DFT results

Formula & Symmetry & System & Functional & Remark & Result \\
\hline
Br$_{7}$ISr$_{4}$ & Cm & at the lattice parameters of Ca$_{4}$IBr$_{7}$ & r2SCAN meta-GGA & - & calculated bandgap 4.75 eV \\
CoLu$_{3}$O$_{6}$ & Cmc2$_{1}$ & - & r2SCAN meta-GGA & - & calculated k-mesh bandgap (can be wider than the actual bandgap, values under 0.1 eV given as 0) 0.92 eV \\
CuH$_{2}$NaS$_{2}$ & Pccm & (010)-plane biaxial strain: -0.5% & PET-OMat-S+D3(BJ) (machine-learned potential) & doubtful: it relaxed to a cell whose proportions differ from the given one's by over 8% & strain-induced change in total energy 0.081 meV per atom; half-trace of the in-plane stress tensor (compression negative) -0.179 GPa \\
PtPd3Ge2Si2 & Pm & - & PET-MAD-S 1.6 (machine-learned potential) & - & formation energy per atom -0.49 eV per atom \\
O$_{6}$Si$_{2}$Ti & C2 & ε$_{biax}$ = -3% in the (001) plane, all other strains zero & DFT (PBE) & doubtful & m$_{e}$* 7.12 m_0 \\
Li3AgAuCl5 & Imm2 & - & PBE+D3(BJ) & - & hole effective mass (harmonic mean over directions) 2.136 m_0 \\
InGaAs2 & Cm & - & PET-MAD-S 1.6 (machine-learned potential) & - & formation energy per atom -0.39 eV per atom \\
TaSi2CGe2 & P3m1 & - & DFT (PBEsol) & - & DOS near E$_{F}$ (about ±0.2 eV) 0.355 states/eV per atom \\
HfO$_{3}$Sn & R$\bar{3}$ & ε$_{biax}$ = +3% in the (0001) plane, all other strains zero & r2SCAN+rVV10 & - & avg. NN distance r$_{NN}$ 2.111 Å; d$_{min}$(Sn–first shell) 2.189 Å; longest Sn bond length in the first coordination shell 2.189 Å \\
BN$_{2}$Sc & P$\bar{6}$m2 & at the lattice parameters of AlBN$_{2}$ & DFT-LDA & - & DOS near E$_{F}$ (about ±0.2 eV) 0.280 states/eV per atom; average electron speed at the Fermi level 2.911 10⁵ m/s \\
Bi$_{2}$Rb$_{3}$ & C2/c & at the lattice parameters of Cs$_{3}$Bi$_{2}$ & DFT (PBE) & - & DOS near E$_{F}$ (about ±0.2 eV) 1.061 states/eV per atom \\
SnTe2 & Fd-3m & +1.5% biaxial strain in the (001) plane & DFT-LDA & - & mean atomic volume 29.9 Å^3/atom \\